NiScZn<sub>2</sub> (F-43m, cubic) by r²SCAN → nearest-neighbour Ni–Zn distance 2.66 Å, nearest-neighbour Sc–Ni distance 2.66 Å, nearest-neighbour Sc–Zn distance 2.66 Å
LaIrGa (Pnma) by r²SCAN → nearest-neighbour Ir–Ga distance 2.67 Å, nearest-neighbour La–Ir distance 2.97 Å